DFT results

Formula & Symmetry & Case & Functional & Remark & Result & experimental value \\
\hline
CaRu2P2 & I4/mmm, tetragonal & constrained to the YbRu2P2 lattice & r²SCAN+rVV10 & - & electronic DOS in a window of about ±0.2 eV centered on the Fermi energy 0.261 states/eV per atom & - \\
ZnInAlSe3Te & P1, triclinic & - & DFT (r2SCAN) & - & V/N 27.5 Å³ per atom & - \\
Zn4SSe2Te & P4/mmm, tetragonal & - & hybrid DFT (HSE06) & - & electronic DOS in a window of about ±0.2 eV centered on the Fermi energy 0.096 states/eV per atom & - \\
Ti6Al2C & P-62m, hexagonal & - & DFT-LDA & - & ΔH_f -0.37 eV/atom & - \\
Cd2Zn3S2Te3 & R3m, rhombohedral & - & DFT (PBEsol) & doubtful & lattice contribution to the c-axis thermal conductivity at 300 K 2.068 W/m-K & - \\
W2IrNiCu2Al2 & P-4m2, tetragonal & constrained to the Ti2IrNiCu2Al2 lattice & BLYP & - & electronic DOS in a window of about ±0.2 eV centered on the Fermi energy 0.846 states/eV per atom & - \\
Pt4Ni6LiAu & I4/mmm, tetragonal & constrained to the Pt4Pd6LiAu lattice & DFT (PBEsol) & - & mean distance to the closest neighbouring atom 2.677 Å; mean distance d_avg of the 12 nearest atoms from the Ni site 2.750 Å & - \\
Nb2WTiC4 & Cm, monoclinic & - & r²SCAN+SOC & - & electronic DOS in a window of about ±0.2 eV centered on the Fermi energy 0.699 states/eV per atom & - \\
HfAg2Au & I4/mmm, tetragonal & - & DFT (r2SCAN) & - & ΔH_f -0.12 eV/atom & - \\
BaPb3SbSe2Br & Immm, orthorhombic & - & r²SCAN+rVV10 & doubtful: it includes the strain energy of another functional's geometry & ΔH_f -0.91 eV/atom & - \\
BaRu2P2 & I4/mmm, tetragonal & - & DFT (r2SCAN) & - & electronic DOS in a window of about ±0.2 eV centered on the Fermi energy 0.321 states/eV per atom & - \\
GeSi7C8 & P-4m2, tetragonal & - & PET-OMAD-S+D3(BJ) (machine-learned potential) & - & B_0 216 GPa & - \\
CaZnPN & P4/nmm, tetragonal & - & hybrid DFT (HSE06) & without LO-TO splitting & highest-frequency Γ mode without LO–TO splitting 931 cm⁻¹ & - \\
Mg2Cd2ZnS5 & I-4m2, tetragonal & - & DFT (r2SCAN) & - & electron effective mass 0.23 m₀ & - \\
RbMg4P2As & P4/mmm & +2.4% uniaxial strain along [100] & hybrid DFT (HSE06) & without LO-TO splitting & highest-frequency Γ mode without LO–TO splitting 357 cm⁻¹ & - \\
Ba4AgZn & P4/mmm & - & DFT (PBEsol) & - & room-temperature resistivity 65.3 μΩ·cm & - \\
MoIr5 & Cmmm, orthorhombic & - & AM05 & - & electronic DOS in a window of about ±0.2 eV centered on the Fermi energy 0.733 states/eV per atom & - \\
LaSbO4 & I41/a & - & DFT (PBEsol) & - & electron effective mass 0.46 m₀ & - \\
Pd4PtAg4 & I4/mmm, tetragonal & - & DFT (r2SCAN) & - & mass density 12.23 g cm⁻³; mean distance to the closest neighbouring atom 2.795 Å; lattice constant a 8.544 Å; length of lattice vector c 3.913 Å; mean Pd–neighbor distance (12 nearest neighbors) 2.817 Å; mean Pt–neighbor distance (12 nearest neighbors) 2.804 Å & - \\
Mg2HfTiN4 & P2/m, monoclinic & under uniaxial strain of +0.5% in the [001] direction & hybrid DFT (HSE06) & - & lattice constant a 5.344 Å; b lattice parameter 3.087 Å; length of lattice vector c 5.369 Å; mass density 6.587 g cm⁻³; mean distance to the closest neighbouring atom 2.145 Å; shortest center-to-vertex distance in the Mg coordination polyhedron 2.212 Å & - \\
Ba2Zn2O2SeTe & P3m1, trigonal & - & DFT (PBEsol) & - & C13 30.22 GPa; C33 71.73 GPa; C44 24.16 GPa; isotropic Poisson ratio (VRH) 0.299; longitudinal sound speed in the polycrystalline material 3.846 km s⁻¹; transverse sound velocity v_t of the polycrystalline aggregate 2.058 km s⁻¹ & - \\
MgSiO3 post-perovskite & - & - & DFT (r2SCAN) & - & theoretical minimum direct energy gap 6.023 eV & MgSiO3 (enstatite, Pbca): band gap 8.8 eV (300 K, normal-incidence specular reflectance) \\
SiGe7 & R3, rhombohedral & - & PET-OMat-S (machine-learned potential) & - & V/N 21.3 Å³ per atom & - \\
AuInSb2 & P4/mmm, tetragonal & - & DFT (r2SCAN) & doubtful & mean magnitude of the group velocity on the Fermi surface 8.460 10⁵ m/s & - \\